Calculated properties

Task: estimate the r²SCAN+rVV10//rev-vdW-DF2 result for CH3C(C)CH* → CH3CCH* + C* on Al/Ni-terminated NiAl(110) (remark: not checked against measurements).
Answer: reaction energy with each species adsorbed separately -0.11 eV

Task: estimate the optB88-vdW//rev-vdW-DF2 result for SiCl2N(CH3)2* → N(CH3)2* + SiCl2* on Co/Si-terminated CoSi(100) (remark: not checked against measurements).
Answer: reaction energy with each species adsorbed separately 0.57 eV

Task: estimate the RPBE//rev-vdW-DF2 result for *CH3 → *CH2 + *H on the N/Ti-terminated TiN(100) facet (remark: not checked against measurements).
Answer: reaction energy with each species adsorbed separately 1.81 eV

Task: estimate the rev-vdW-DF2//r²SCAN+rVV10 result for the reaction [C4H9S]* + HfCl4 → Cl* + [C4H9S]HfCl3 at a full inhibitor layer of butanethiol (bound by BuSH → C4H9S* + ½ H2; 5.7 per nm²), less one molecule per cell, on clean Ru(0001) surface (lateral cell area: 1.57 nm²) (remark: not checked against measurements; the separated products may be too high).
Answer: ΔE_rxn (separated reactants → separated products) 0.85 eV